crystal	space group	method	result
triclinic KMg2RhSb3O12H	P-1	DFT-HSE06	theoretical direct band gap 3.09 eV
cubic barium platinum titanium oxide Ba2PtTiO6	Fm-3m	DFT-HSE06	theoretical direct band gap 2.51 eV; theoretical E_g (with SOC) 2.42 eV
triclinic Al3O5H	P1	DFT-HSE06	theoretical direct band gap 7.30 eV
cubic rubidium thallium fluoride Rb3TlF4	Pm-3m	DFT-r2SCAN	theoretical direct band gap 4.85 eV